Simulation summary

With r2SCAN, we obtain for the (111) surface of Na6CoF8 (space group Fm-3m) a surface energy σ of 0.8 J/m^2.